Calculated properties

monoclinic MnVTe₃ (P2₁/m, monoclinic)
functional: r2SCAN+rVV10
Mn 3d orbital occupancy per atom: 5.4
centroid of the occupied Mn 3d PDOS (EF = 0): -3.50 eV
V 3d orbital occupancy per atom: 3.9
centroid of the occupied V 3d PDOS (EF = 0): -1.61 eV
Te 5s orbital occupancy per atom: 1.9
centroid of the occupied Te 5s PDOS (EF = 0): -11.37 eV

tetragonal La₂ScPt₄Ge₃ (P4̄m2, tetragonal)
functional: r2SCAN
C11: 164 GPa
C12: 80.9 GPa
C13: 119 GPa
C33: 151 GPa
C44: 31.7 GPa
C66: 18.7 GPa